Calculated properties

LaB3O6 (lanthanum metaborate) (#5)
functional: DFT-r2SCAN
calculated direct band gap: 5.26 eV

Ta2Ni3Si (P63/mmc)
functional: DFT-r2SCAN
hyperbolic bandwidth: 0.00 eV
metric chroma (C*): 2
L* colour parameter: 78
a*: 1
b* value: 2
minimum principal-axis plasma energy ħω_p,min: 2.82 eV

Zn2W3O8 (P63mc)
functional: DFT-HSE06
mean atomic volume: 11.1 Å³ per atom

Y3Sc4Se8 (R-3m)
functional: r²SCAN, from the optical spectrum
plasma frequency of the Drude term: 4.04 eV